Computed values

Crystal & Case & Functional & Remark & Result \\
\hline
baddeleyite-type hafnium oxide & Va_Hf-Va_O associate, 3-fold Hf-coordinated O site, mean distance 2.08 Å, total magnetic moment 0 μB for q = -2 and 1 μB for q = -3, metastable configuration for q = -3 & DD-r²SCAN & - & mass-weighted displacement ΔQ between the charge states (-2/-3) 3.91 amu^½ Å; largest displacement of an atom between the charge states (-2/-3) 0.36 Å \\
non-crystalline InGaZnO₄ with 6.9 surface OH per nm² & reaction O-H* + O-Zr(C5H5)(NMe2)2* → (O)2Zr(C5H5)(NMe2)* + HNMe2 (later ligand exchange; following O-H* + ZrCp(NMe2)3 → O-Zr(C5H5)(NMe2)2* + HNMe2; the grafted Zr is bonded to two O of the surface), in-plane supercell area 1.16 nm² & RPBE//r²SCAN+rVV10 & r2SCAN+rVV10 missed its lab check on barriers; a higher saddle may lie on the way; may be largely strain; one patch of a glass that a learned potential made; the path ends above the lowest product, and the step's own rise may be far lower & overall barrier (largest rise from any state to a later one, desorption included) 1.32 eV \\
oxygen vacancy near the a-HfO₂/a-SiO₂ interface (model 2) & 0.3 Å into the amorphous HfO2 from interface 1, total charge 0, reaction: the O vacancy + H2 → 2 H on its cations & HISS & one path at one site in one model; the H2 is bound to the site; may include a change elsewhere in the stack; the start is hardly a minimum; not checked against measurements & forward barrier 0.05 eV; reaction energy (final less initial state) -1.51 eV \\
aqueous [Pd(C₅H₇O₂)(OH)(H₂O)] complex & square planar, singlet, ligand bound by 2 carbonyl O; ligand, in any protonation state: acetylacetonate & ωB97M-V/SMD//B3LYP-D4 with 12 explicit outer waters & - & total intrinsic atomic orbital charge on the outer waters -0.11 e \\
reaction Rh(Cp)* → Rh(cyclo[CCHCHCHCH])* + H* on Al/Rh-terminated RhAl(110) precovered with 3.0 Cl per nm² & slab cell with a surface area of 1.01 nm² & RPBE//rev-vdW-DF2 & it binds differently on the clean surface & energy of the transition state less that on the clean surface, both relative to the gas 0.12 eV \\
bond scission of adsorbed BHF that gives BF* and H* on iridium (100) & - & optB88-vdW//rev-vdW-DF2 & not checked against measurements & reaction energy (each species adsorbed separately) -1.57 eV \\
SiH₃Cl* dissociating into SiH₂Cl* and H* on Ru/Si-terminated RuSi (CsCl type) (110) precovered with 2.1 trimethylenemethane per square nanometre & 0.97 nm² cell, tmm: trimethylenemethane & RPBE//rev-vdW-DF2 & it may split as it lands & activation barrier from the adsorbed reactant 0.33 eV \\
m-zirconia & point defect Mn_Zr, M_tot = 4 μ_B at q = -1, M_tot = 5 μ_B at q = -2 & r2SCAN & the host also self-traps holes; such barriers missed their lab check, and real ones can be far lower & Marcus capture barrier (hole capture at charge -2) 0.23 eV \\
zinc-blende gallium arsenide & Va_Ga-Hᵢ associate, charge-state-specific ground-state geometry & r2SCAN & - & lowest principal value of the elastic dipole (positive if it expands the crystal) (charge -2, Fermi level at the valence band top) -5.0 eV; middle principal value of the elastic dipole (positive if it expands the crystal) (charge -2, Fermi level at the valence band top) -2.9 eV; highest principal value of the elastic dipole (positive if it expands the crystal) (charge -2, Fermi level at the valence band top) -2.9 eV \\
A-type lanthanum oxide & Y_La-Y_La associate, charge 0, atom: Y with 7 O at 2.24 to 2.74 Å, part of the defect & r²SCAN ΔSCF & such values missed their lab check, which had only other elements & core-level Y 3d binding-energy shift (relative to Y on La's site at charge 0) -0.03 eV; initial-state part of the Y 3d shift (relative to Y on La's site at charge 0) -0.05 eV; final-state (screening) part of the Y 3d shift (relative to Y on La's site at charge 0) 0.02 eV \\
bare Ru(0001) & C atom (bonded to 2 H, N and C; one of 6 alike) of intact adsorbed Ta(NtBu)(NEt2)3, coverage 0.63 per nm² & PBEsol ΔSCF on r²SCAN+rVV10 geometries & its lab check passed, but had no case like this & core-level C 1s binding energy (from the Fermi level, calibrated to one measured line) 285.48 eV \\
substitutional Sn on one Si site 5.3 Å below the Si-terminated ZrSi₂(021) surface & lattice constants c < a < b & RPBE on rescaled rev-vdW-DF2 geometries & the same calculation in rev-vdW-DF2 missed its lab check on pure metals; not fully relaxed & substitution energy (Sn taken from solid α-Sn, Si returned to solid Si) 0.75 eV \\
(101)-oriented alpha-cristobalite SiO₂ with 4.9 Q3 Si-OH surface sites per nm² & band of the twist of CH2 bonded to two C (the lower in wavenumber of 2 such; one mode per cell) at the reacting site after the step Ru(chd)(CO)3 → Ru(chd)(CO)2* + CO (chd = 1,3-cyclohexadiene), 1.6 nm² per periodic cell & r²SCAN+rVV10 & not checked against measurements; the product may have lower forms & infrared intensity (per cell, field normal to the surface) 4.6 km/mol \\
the reaction SiH4* + F* → SiH3* + HF* on Si-terminated tetragonal MoSi2(112) precovered with 16.9 F per nm² & 1.24 nm² cell & r²SCAN+rVV10//rev-vdW-DF2 & not checked against measurements; the surface itself rearranges; the layer rearranges into a higher form than its reference, and a lower one may exist; the layer has a lower arrangement that the search missed; may include a further rebuilding of the surface & reaction energy (each species adsorbed separately) 1.07 eV \\
H-terminated Ge(111) (one H per surface Ge atom) & etch step (*Ge)SiCl3 + HF(g) + H2O(g) → *GeH + H2O(g) + SiCl3F(g) (HF breaking the last Si-Ge back bond, with H2O as the proton's relay), A_cell = 1.25 nm² & transition-state theory on RPBE//r²SCAN+rVV10 & r2SCAN+rVV10 missed its lab check on barriers & log10 of the rate constant of crossing the barrier in s⁻¹ (from the adsorbed state, 25 °C) -17.9 \\
reaction Ti(CH3)(NH2)Cp2* → Ti(CH3)Cp2* + NH2* on N/Ti-terminated TiN(100) & - & optB88-vdW//rev-vdW-DF2 & the same calculation in rev-vdW-DF2 missed its lab check; the barrier may be too low, as DFT didn't follow the whole path & activation barrier from the adsorbed reactant 1.16 eV \\